DFT results

At the r2SCAN+rVV10 level, NiMn2Se3 in P21/m shows a magnetic moment per atom of 0.00 μ_B/atom.
At the r2SCAN meta-GGA level, ScMgNiPt intermetallic in F4̄3m, no. 216 shows a CIE L* of 76, a CIELAB a* of 4, a b* of 13 and a CIELAB chroma of 14.
According to r2SCAN+rVV10, cesium calcium telluride (Cs₂CaTe₂) in Ibam, no. 72 has a Bader partial charge averaged over Cs sites of 0.77 e, a Bader partial charge averaged over Ca sites of 1.42 e and a Bader partial charge averaged over Te sites of -1.48 e.
At the r2SCAN meta-GGA level, ZrTaMo2 in Imm2 shows a magnitude of the Ta quadrupole coupling constant of 578 MHz and a highest zero-field quadrupole resonance frequency of the Ta nuclei of 120 MHz.